crystal & case & theory & remark & result \\
\hline
reaction AlH(Cp)* → Al(Cp)* + H* on Al-terminated NiAl(100) & - & RPBE//rev-vdW-DF2 & this method puts whole depositions too far uphill; an adsorbate's ring lies on the surface, and has nearly left its metal & reaction energy (each species adsorbed separately) 0.00 eV \\
reaction Ru(PF3)2* → Ru(PF3)* + PF3* on Ru/Si-terminated CsCl-type RuSi(110) precovered with 6.2 P per nm² & in-plane cell area 0.97 nm² & rev-vdW-DF2 & this method puts whole depositions too far uphill; the surface itself rearranges; the layer rearranges into a higher form than its reference, and a lower one may exist & reaction energy (each species adsorbed separately) 0.19 eV \\
reaction Ti(N(CH3)2)3(Cp)* → Ti(cyclo[CCHCHCHCH])(N(CH3)2)3* + H* on N/Ti-terminated TiN(100) & - & rev-vdW-DF2 & this method puts whole depositions too far uphill & reaction energy (each species adsorbed separately) -0.57 eV \\
clean (110) surface of InP & reaction In(CH3)3(g) → In(CH3)2* + CH3* (dissociative adsorption; In(CH3)2 goes to the P atom and CH3 to the In atom) at two bonded surface atoms (bare In and bare P), in-plane supercell area of 1.47 nm² & r²SCAN+rVV10 & not checked against measurements; other bonds change too & reaction energy (from the separated reactants to the product) -1.51 eV \\
otherwise clean Ge(001)-2×1 with in-plane strain ε∥ = +1.5% & reaction PH2* → PH* + H* (decomposition of an adsorbed fragment; the group's H moves to a surface Ge atom that is two bonds from its site, and its P atom bonds to a surface Ge atom that is two bonds from its site) at the two atoms of one dimer (Ge-PH2 and Ge-H), A = 2.64 nm² per surface cell & rev-vdW-DF2//r²SCAN+rVV10 & not checked against measurements; a state with two lone dangling bonds may have a lower, spin-polarized form & reaction energy 0.67 eV \\
reaction N$_{2}$O* → N$_{2}$* + O* on Rh(111) precovered with 1.3 hfac per nm² & 1.57 nm² cell, hfac: hexafluoroacetylacetonate & optB88-vdW//rev-vdW-DF2 & not checked against measurements & reaction energy (each species adsorbed separately) -2.69 eV \\
α-quartz SiO2(0001) with 9.7 geminal silanols per nm² & etch step (*O)2Si(OH)2 + HCl(g) + H2O(g) → (*O)2SiCl(OH) + H2O(g) + H2O(g) (HCl replacing OH, with H2O as the proton's relay), 1.44 nm² cell & rev-vdW-DF2//r²SCAN+rVV10 & not checked against measurements & reaction energy (from the separated reactants to the separated products) 0.48 eV; reaction energy (from the separated reactants to the adsorbed products, before desorption) -0.18 eV; desorption energy of both gaseous products 0.66 eV \\
amorphous SnO2 & reaction Sn-O + H2 → Sn-H + H-O of one molecule with one Sn-O bond, at one 2.03 Å bond picked as typical, with the attacked Sn bonded to 6 O, and the leaving O to 3 Sn at angles of 107° and 127° to the bond & r²SCAN+rVV10 & this method missed its lab check on reaction energies; a learned potential made the glass; other bonds change too; the search is unsure in glasses with a metal; reducing the cations instead may be far more favourable; the attacked bond doesn't fully break & reaction energy (from the free gas and the empty glass, negative if favourable) 1.07 eV \\